Computed values

[vdW-DF-cx] rhombohedral barium titanium oxide (R3m), -2.4% isotropic strain within the (0001) plane: conduction-band effective mass = 0.67 m0 [observed: unstrained BaTiO3 (phase not stated): electron mass = 10 m_e (smallest effective mass, slightly oxygen-deficient)]
[GFN1-xTB (tight binding)] tetragonal Si2CGe (I-42d), +1% isotropic strain within the (001) plane: conduction-band effective mass = 0.32 m0
[PBEsol] monoclinic MgZn5O6 (Cm), -3% strain along the [100] axis, no transverse cell relaxation: conduction-band effective mass = 0.19 m0
[GFN1-xTB (tight binding)] monoclinic ordered Ge0.5Si2.5N4 (Pm), +2.4% isotropic strain within the (010) plane: conduction-band effective mass = 0.89 m0
[LDA] monoclinic CuAsCl4 (C2/m) (remark: doubtful: the gap is so narrow that the bands may be inverted): conduction-band effective mass = 0.68 m0
[MS2] orthorhombic ordered Ga0.75Al0.25As (Pmm2), -2% isotropic strain within the (100) plane (remark: doubtful): conduction-band effective mass = 0.16 m0
[GFN1-xTB (tight binding)] rhombohedral ordered Ge0.2Si0.8 (R3m), +1.5% isotropic strain within the (0001) plane: conduction-band effective mass = 0.35 m0
[r2SCAN] LiNbO3-type magnesium metasilicate, +1.2% isotropic strain within the (0001) plane: conduction-band effective mass = 0.42 m0
[PBE] cubic rubidium fluosilicate: conduction-band effective mass = 0.55 m0
[GLLB-SC] monoclinic ordered Sn0.5Ge0.5Se0.25Te0.75 (Cm), [001] axis strained uniaxially by -1.5% (remark: doubtful): conduction-band effective mass = 0.29 m0
[PBE+D4] α-quartz SiO2 (P3221), +1% biaxial strain in the (0001) plane (remark: doubtful: the differences between the cells may be largely numerical noise or rounding): conduction-band effective mass = 0.50 m0 [observed: SiO2 (amorphous): electron mass = 0.5 m_e (film, tunnelling effective mass, thermally grown thin oxide, Fowler-Nordheim tunnelling)]
[PBE] lonsdaleite (carbon): conduction-band effective mass = 0.38 m0 [observed: C (diamond, Fd-3m): electron mass = 0.386 m_e (single crystal, conductivity, time-resolved cyclotron resonance)]
[r2SCAN] tetragonal tungsten trisulphide (P4/ncc): conduction-band effective mass = 0.68 m0
[PBEsol] orthorhombic ordered PbTi0.5Hf0.5O3 (Amm2), under an applied pressure of 1.5 GPa (remark: doubtful): conduction-band effective mass = 0.99 m0
[PBE+D3(BJ)] TiPBr (P3m1) (remark: doubtful): conduction-band effective mass = 1.08 m0
[r2SCAN] Ga2AlN3 (Imm2): conduction-band effective mass = 0.23 m0
[PBEsol] monoclinic AuPTe2O8 (P2) (remark: doubtful): conduction-band effective mass = 1.23 m0
[revPBE] trigonal HfSiC2 (P3m1): conduction-band effective mass = 0.75 m0
[PBE+D3(BJ)] monoclinic ordered WSe1.5Te0.5 (P2_1/m): conduction-band effective mass = 0.56 m0
[PBEsol] InZnSiN3 (Cc), +1.2% biaxial strain in the (001) plane: conduction-band effective mass = 0.22 m0
[LDA] zinc-blende GaP (F-43m): conduction-band effective mass = 0.31 m0 [observed: electron mass = 0.35 m_e (298 K)]
[PBE] monoclinic HgGaSeTe (C2) (remark: doubtful): conduction-band effective mass = 0.47 m0
[LAK] hexagonal B3N2P (P-6m2) (remark: doubtful: the gap is so narrow that the bands may be inverted): conduction-band effective mass = 0.09 m0
[LDA] Ti3SnO8 (C2/m): conduction-band effective mass = 0.72 m0
[r2SCAN] rhombohedral Na2Hf3Cl8 (R3m) (remark: doubtful): conduction-band effective mass = 1.32 m0
[PBEsol] cubic potassium hexabromoselenate (Fm-3m), +1.5% isotropic strain within the (001) plane: conduction-band effective mass = 0.32 m0
[PBE+D3(BJ)] monoclinic ordered Hf0.75Zr0.25S1.25Se0.75 (Pm) (remark: doubtful): conduction-band effective mass = 0.46 m0
[PBEsol] tetragonal Ga2AlAs3 (P-4m2), +1.5% isotropic strain within the (110) plane: conduction-band effective mass = 0.05 m0
[PBE] Cs2Li2SiO4 (P-1): conduction-band effective mass = 0.47 m0
[PBEsol] ScNaZr2O6 (I-42m) (remark: doubtful): conduction-band effective mass = 2.03 m0
[PBE+D3(BJ)] Be4I5Br3 (P1): conduction-band effective mass = 0.91 m0
[PBEsol] rhombohedral Ge5Si9 (R3m), -0.5% isotropic strain within the (10-10) plane (remark: doubtful: the gap is so narrow that the bands may be inverted): conduction-band effective mass = 0.27 m0